DFT results

When one added water molecule (whole or as two hydroxyls) in amorphous Ga-Zn oxide (Ga:Zn = 1:5) (at a site beside a void where it rests at charge 0 as two hydroxyls, with O bonded to Zn at 1.95 Å, Zn at 1.96 Å, and O bonded to Zn at 2.02 Å, Ga at 2.05 Å, Zn at 2.06 Å) is calculated with DD-PBE0 (remark: a learned potential made the glass; not checked against measurements, and a related check on crystals missed; one site in one model), the ΔE(molecule → 2 OH) is -1.20 eV.
We ran HSE06 (relaxed in HSE06) on a single H2O inserted into amorphous In-Ga-Zn oxide (1:3:6 cation ratio) as an intact molecule or an OH pair (at a site beside a void where it rests at charge 0 as two hydroxyls, with O bonded to Ga at 1.93 Å, Zn at 2.18 Å, In at 2.28 Å, and O bonded to Zn at 2.00 Å, Zn at 2.08 Å, Ga at 2.12 Å) (remark: a learned potential made the glass; not checked against measurements, and a related check on crystals missed; one site in one model) and found that its ΔE(molecule → 2 OH) is -0.29 eV.
When incorporated water (one molecule, as H2O or two hydroxyls) in low-density InGaZnO4 glass (ρ = 4.75 g·cm⁻³) (at a site beside a void where it rests at charge 0 as two hydroxyls, with O bonded to Zn at 2.03 Å, Zn at 2.07 Å, In at 2.20 Å, and O bonded to Zn at 1.95 Å, In at 2.19 Å) is calculated with DD-PBE0 (remark: a learned potential made the glass; not checked against measurements, and a related check on crystals missed; one site in one model; includes a lasting rearrangement of the glass), the ΔE(molecule → 2 OH) is -0.25 eV.
We ran HSE06 (relaxed in HSE06) on one added water molecule (whole or as two hydroxyls) in amorphous In-Ga-Zn oxide (In:Ga:Zn = 3:1:2) (at a site beside a void where it rests at charge 0 as two hydroxyls, with O bonded to Zn at 1.97 Å, Zn at 2.04 Å, In at 2.34 Å, and O bonded to Zn at 1.95 Å, Zn at 2.16 Å, In at 2.28 Å) (remark: a learned potential made the glass; not checked against measurements, and a related check on crystals missed; one site in one model; includes a lasting rearrangement of the glass) and found that its ΔE(molecule → 2 OH) is -0.11 eV.
We ran r²SCAN on a single H2O inserted into amorphous In-Ga-Zn oxide (5:1:6 cation ratio) as an intact molecule or an OH pair (at a site beside a void where it rests at charge 0 as two hydroxyls, with O bonded to In at 2.16 Å, In at 2.23 Å, Zn at 2.42 Å, and O bonded to In at 2.17 Å, Zn at 2.19 Å, In at 2.25 Å) (remark: a learned potential made the glass; not checked against measurements, and a related check on crystals missed; one site in one model; includes a lasting rearrangement of the glass) and found that its ΔE(molecule → 2 OH) is -0.86 eV.
When a single H2O inserted into amorphous In-Ga-Zn oxide (4:2:3 cation ratio) as an intact molecule or an OH pair (at a site beside a void where it rests at charge 0 as two hydroxyls, with O bonded to Zn at 2.00 Å, In at 2.28 Å, In at 2.30 Å, and O bonded to Ga at 1.92 Å, In at 2.25 Å) is calculated with DD-PBE0 (remark: a learned potential made the glass; not checked against measurements, and a related check on crystals missed; one site in one model), the ΔE(molecule → 2 OH) is -0.92 eV.
When a single H2O inserted into amorphous In-Ga-Zn oxide (10:1:1 cation ratio) as an intact molecule or an OH pair (at a site beside a void where it rests at charge 0 as two hydroxyls, with O bonded to In at 2.24 Å, In at 2.24 Å, In at 2.25 Å, and O bonded to Zn at 1.95 Å, In at 2.15 Å) is calculated with HSE06 (relaxed in HSE06) (remark: a learned potential made the glass; not checked against measurements, and a related check on crystals missed; one site in one model), the ΔE(molecule → 2 OH) is -0.31 eV.
When one added water molecule (whole or as two hydroxyls) in amorphous In-Ga oxide (In:Ga = 3:1) (at a site beside a void where it rests at charge 0 as two hydroxyls, with O bonded to In at 2.17 Å, In at 2.21 Å, In at 2.23 Å, and O bonded to Ga at 1.86 Å, Ga at 2.17 Å) is calculated with HSE (remark: a learned potential made the glass; not checked against measurements, and a related check on crystals missed; one site in one model), the ΔE(molecule → 2 OH) is -0.17 eV.